Simulation summary

With HISS, we obtain for Pt at the Al position (Pt_Al) in wurtzite AlN (spin-polarized, total moment 3 μB at charge state 0 and 2 μB at charge state -1) (remark: such values missed their lab check) a structural relaxation energy of the q = 0 state from the atomic positions of the q = -1 state of 0.65 eV, a Huang–Rhys factor for lattice relaxation after the charge-state change -1 → 0, evaluated in charge state 0 of 13, an effective phonon frequency ħΩ for charge state 0 in the 0/-1 configuration coordinate diagram of 41 meV, a structural relaxation energy of the q = -1 state from the atomic positions of the q = 0 state of 0.66 eV, a Huang–Rhys factor for lattice relaxation after the charge-state change 0 → -1, evaluated in charge state -1 of 13 and an effective phonon frequency ħΩ for charge state -1 in the 0/-1 configuration coordinate diagram of 41 meV. Calculations on the reaction Ni(dmap)* → Ni* + dmap* on Al-terminated Ni2Al3(10-11) (dmap: 1-dimethylamino-2-propoxide) with rev-vdW-DF2 (remark: this method puts whole depositions too far uphill) yield a ΔE_rxn (species adsorbed separately) of 0.20 eV. Calculations on gaseous RuH2 (name: ruthenium dihydride) with binary-encounter-Bethe (BEB) theory on G0W0 levels//ωB97X-D3(BJ) (remark: not checked against measurements) yield a total ionization cross section at an incident electron energy of 70 eV of 8.45 Å², a total ionization cross section at an incident electron energy of 100 eV of 8.09 Å², a total ionization cross section at an incident electron energy of 200 eV of 6.38 Å², a total ionization cross section at an incident electron energy of 500 eV of 3.76 Å² and a total ionization cross section at an incident electron energy of 1000 eV of 2.28 Å². Calculations on the Mg–N complex (Mg_Zr–N_O) in monoclinic ZrO2 (space group P2_1/c) (charge +2, spin 1/2, on the O site with 3 Zr at a mean 2.09 Å, about C1 symmetry, nucleus: Zr with 7 O at 2.09 to 2.28 Å, 3.31 Å from the atom with the most spin) with PBEsol on HSE06 geometries yield a ⁹¹Zr quadrupole coupling constant CQ of -44.5 MHz and a site spin magnetisation (Voronoi-cell integration) of 0.013 electrons. Calculations on the reaction Me-amd* → CH3NC(CH3)NCH2* + H* on Ru(10-15) precovered with 3.0 O per nm² (1.35 nm² cell, Me-amd: N,N'-dimethylacetamidinate) with harmonic transition-state theory on r2SCAN+rVV10//rev-vdW-DF2 (remark: the same calculation in rev-vdW-DF2 missed its lab check on clean surfaces' barriers) yield a lg(k_fwd/s⁻¹) at 200 °C of 8.3, a lg(k_fwd/s⁻¹) at 300 °C of 9.1, a lg(k_fwd/s⁻¹) at 400 °C of 9.7 and a log10 of the site-normalized backward rate constant in s⁻¹ at unit coverages, 300 °C of 7.9. With HSE06 ΔSCF on r2SCAN geometries, we obtain for an O atom (neighbours Zn at 1.96 Å (which has 4 O), Zn at 1.99 Å (4 O), In at 2.17 Å (6 O), In at 2.21 Å (5 O); 2.61 Å from the defect) at interstitial H (charge -1; as H on metal; nearest metals Zn at 1.8 Å, In at 2.0 Å, Zn at 2.8 Å, Zn at 3.0 Å and In at 3.0 Å) in amorphous In-Zn mixed oxide with a molar In-to-Zn ratio of 1:2 (remark: not checked against measurements; a learned potential made the glass; usually not the lowest form at this charge; without the cell's charged background, about 0.2 eV higher per unit of positive charge) a XPS chemical shift ΔEb of the O 1s level relative to its mean in the defect-free film of -0.58 eV. Calculations on SiH3CH3* dissociation to SiH2CH3* + H* over Si-precovered, Si-terminated tetragonal MoSi2(112) (16.9 adatoms/nm²) (lateral cell area: 1.24 nm²) with harmonic transition-state theory on r2SCAN+rVV10//rev-vdW-DF2 (remark: the same calculation in rev-vdW-DF2 missed its lab check on clean surfaces' barriers; the surface itself rearranges; the layer rearranges into a lower form than its reference; the layer has a lower arrangement that the search missed; counts from the reactant's rearranged layer) yield a lg(k_fwd/s⁻¹) at 200 °C of 8.3, a lg(k_fwd/s⁻¹) at 300 °C of 8.9 and a lg(k_fwd/s⁻¹) at 400 °C of 9.3. With DFT (PBEsol), we obtain for an ordered alloy with Te on 1 of 16 Cu sites in Cu (space group Fm-3m) (neutral Cu15Te cell of symmetry Im-3m) a mean a-axis lattice parameter in terms of the host cell of 3.643 Å.